Calculated properties

DD-r2SCAN gives interstitial H next to interstitial H in monoclinic HfO2 (P21/c) (in its lowest form at each charge) (remark: not checked against measurements) a lowest principal value of the force dipole tensor at defect charge q = 0 (positive when it dilates the crystal) of 3.5 eV, an intermediate eigenvalue of the elastic dipole tensor in charge state 0 (positive for lattice expansion) of 4.7 eV and a maximum eigenvalue of the elastic dipole tensor Pij for q = 0 (positive = expansive) of 7.3 eV. r2SCAN+rVV10 predicts that SiCl4 adsorbed on α-cristobalite SiO2(101) with 4.9 OCH3 per nm² (coverage 0.61 per nm², intact) (remark: distant slab atoms move, so it may depend on the cell's size; at best metastable, as a reacted form is lower in r2SCAN+rVV10) has a net charge of the adsorbed species by Bader partitioning of 0.01 e and an adsorption-induced vacuum level shift of 0.29 eV. detailed balance with unit sticking on optB88-vdW//rev-vdW-DF2 predicts that SiH₃N(CH₃)₂/MoSi₂(110) (tetragonal phase, Mo/Si-terminated) (remark: the same calculation in rev-vdW-DF2 missed its lab check on binding energies; some starts fell apart, so it may be short-lived) has a log₁₀ of the desorption rate coefficient in s⁻¹ at 200 °C of 0.4, a log₁₀ of the desorption rate coefficient in s⁻¹ at 300 °C of 3.5 and a log₁₀ of the desorption rate coefficient in s⁻¹ at 400 °C of 5.6. r2SCAN+rVV10//rev-vdW-DF2 gives the (103) surface of NbAl3 (I4/mmm) (outer planes as cut: Nb/Al/Al/Al at depths of 0.0/0.6/1.2/1.7 Å, axes: 3.8 × 3.8 × 8.6 Å) (remark: not checked against measurements) a work function of 3.54 eV. LAK on r2SCAN geometries predicts that a Zn atom (neighbours O at 1.89, 1.94, 1.95 and 1.96 Å; nearest metal Ga at 3.06 Å; 3.94 Å from the defect) at an O vacancy holding one H (charge 0; as H on metal; the missing O was bonded to 3 Ga; nearest metals Ga at 1.7 Å, Ga at 1.9 Å, Ga at 2.1 Å, Zn at 2.6 Å and Zn at 3.4 Å) in a-GaZnO (Ga:Zn = 1:2) (remark: not checked against measurements; a learned potential made the glass; it may ionize in a larger cell; the isotropic part lacks core polarization; this form is never the stable one in HSE06) has a Fermi contact term a_iso for ⁶⁷Zn of 10.3 MHz, a ⁶⁷Zn hyperfine coupling Axx (smallest-magnitude principal value) of 9.5 MHz, a principal ⁶⁷Zn hyperfine coupling constant of intermediate magnitude of 9.6 MHz and a largest-magnitude principal value of the ⁶⁷Zn hyperfine tensor of 11.7 MHz. LAK on r2SCAN geometries predicts that an O atom (bonded to 1 In, 1 Ga and 2 Zn; 3.52 Å from the defect) at an O vacancy holding one H (charge +1; as H on metal; the missing O was bonded to 1 In, 1 Ga and 1 Zn; nearest metals In at 2.1 Å, Zn at 2.4 Å, Ga at 3.3 Å, In at 3.5 Å and Zn at 3.7 Å) in a-InGaZnO₄ (low density, 5.24 g/cc) (remark: such values missed their lab check; a learned potential made the glass; includes a lasting rearrangement of the glass) has an oxygen-17 quadrupolar coupling C_Q of 2.60 MHz. BEEF-vdW on rev-vdW-DF2 geometries gives an ordered monolayer of the thiol C11H24S (R-SH → RS* + ½ H2, R = undecyl) on clean Ru(0001) single-crystal surface (5.29 molecules/nm², 1 per cell) (remark: this kind of calculation missed its lab check; such changes were mostly too negative) a work function shift ΔΦ on coating of -2.27 eV. BEEF-vdW on rescaled rev-vdW-DF2 geometries predicts that interstitial chlorine just below the copper (111) surface (2.0 Cl/nm², most stable site at a depth of 2.15–4.3 Å) (remark: the same calculation in rev-vdW-DF2 missed its lab check on pure metals; a whole plane shifted sideways, so it may depend on the slab's size; metastable, as a structure with a displaced host atom lies lower) has an absorption energy E_abs of Cl referenced to HCl(g) − 1/2 H₂(g) (negative when exothermic) of 3.46 eV and an E − E(Cl on surface) of 4.45 eV. transition-state theory on rev-vdW-DF2//r2SCAN+rVV10 gives the reaction RuO4 → RuO3* + O* on bare tetragonal W2N(001), of the β-Mo2N type (supercell area 1.46 nm², p_gas = 10 Pa) (remark: this method missed its lab check on sticking probabilities; a higher saddle may lie on the way; a structure isn't fully relaxed; its electronic state is in doubt; other bonds change too; the product is barely a minimum; the saddle may be that of another motion; the slab has a lower form) a log10(k_rev/s⁻¹) at 250 °C of 12.3. ωB97M-V//r2SCAN+rVV10 gives the reaction Si3H8(g) + H* → SiH3* + Si2H6(g) (exchange with a surface group; the molecule's Si atom gives one of its own H atoms to the leaving group, and takes the surface's) at a surface Si atom on H-covered Si(110) (1.25 nm² cell) (remark: not checked against measurements) a pre-reaction adsorption energy, negative when bound of -0.42 eV, a reaction energy after desorption of the gaseous product, relative to the separated reactants of -0.19 eV, a reaction energy ΔE, separated reactants → adsorbed products (before desorption) of -0.46 eV and a desorption energy E_des (gaseous product) of 0.26 eV. r2SCAN+rVV10 gives the reaction Al(TMEDA)* + 3 F* → Al vacancy + AlF3(TMEDA)(g) (TMEDA = tetramethylethylenediamine) at a top Al atom (originally bonded to 2 O and 2 F) on amorphous Al₂O₃ with 7.2 F/nm² (1.11 nm² slab cell) (remark: not checked against measurements; one patch of a glass that a learned potential made; the surface is metastable, as it has a lower form) a desorption energy (E_des) of the etch product of 3.20 eV. HSE06 ΔSCF on r2SCAN+rVV10 geometries gives a β-Si₃N₄(101̄0) slab terminated by 4.5 NH₂ and 4.5 NH per square nanometer of surface (remark: its lab check passed, but had no case like this) an interior Si 2p3/2 BE (depth ≈ 4 Å, vs. E_vac, one-point calibration to experiment) of 105.59 eV and an interior N 1s BE (depth ≈ 4 Å, vs. E_vac, one-point calibration to experiment) of 401.40 eV.